compound & method & work of separation [J/m²] & work of adhesion (at most twice the metal's surface energy) [J/m²] & contact angle [degrees] & spacing [Å] \\
\hline
Ta (110)/S-terminated Ti2SC (0001) stack & r2SCAN+rVV10 & 3.49 & 3.49 & 77.2 & 1.95 \\